Simulation summary

Calculations on Pt₃Ti₅ (No. 65) with LAK (remark: doubtful: it includes the strain energy of another functional's geometry) yield a formation energy of -0.75 eV/atom. With HSE06@PBE, we obtain for neutral antisite gallium on the aluminum sublattice (Ga_Al) (site 3 of 3) in Al₅GaAs₆ (No. 25) (24-atom cell) a calculated widest gap near the Fermi level of 2.054 eV and a calculated gap between filled and empty levels of 2.054 eV. With DFT-LDA, we obtain for the (100) ThCr2Si2-type Rh₂SrAs₂ surface (6.0 Å film) (remark: doubtful: it includes the strain energy of another functional's geometry) a surface energy of 1.30 J/m2. Calculations on the (112̄0) Ti₂CSb surface (No. 166) (8.0 Å film) with r2SCAN meta-GGA yield a density of states within about 0.2 eV of the Fermi level of 0.650 states/eV per atom. With BLYP, we obtain for a slab cut parallel to the (101̄0) plane of Al₃IrCa₃Si₂ (about 12 Å thick (on the ordered crystal's own axes)) a calculated band gap of 0.00 eV. Calculations on MgSrP₂O₇ (No. 5) with r2SCAN meta-GGA yield a transverse speed of sound in a polycrystal of 3.753 km/s and an elastic Debye temperature of 542.1 K. Calculations on Zn₆AuCoPt₈ (No. 65) with r2SCAN meta-GGA yield a mean distance from Co to its 12 nearest neighbours of 2.753 Å. With MS-PBEl, we obtain for a neutral Ge-on-Te antisite in PdGeTe (P213) (24-atom cell, from the pure elements) (remark: doubtful: it includes the strain energy of another functional's geometry) a formation energy of 0.95 eV. With r2SCAN meta-GGA, we obtain for a neutral Cu interstitial in CsAgO (I4/mmm) (36-atom cell) a largest shift of a host atom of 2.615 Å. Calculations on Pu4SbP3 (Pm-3m) with GGA-PBEsol yield a volume of 23.7 Å³/atom. With OFR2, we obtain for a neutral carbon interstitial (Cᵢ) in PdTi₁₀Sb₅ (No. 5) (32-atom cell) a density of states within about 0.4 eV of the Fermi level of 0.881 states/eV per atom. With GAM, we obtain for the (010) Pb₂Cs₂STe₂ surface (No. 12) (5.2 Å film) an ionization potential of 3.33 eV.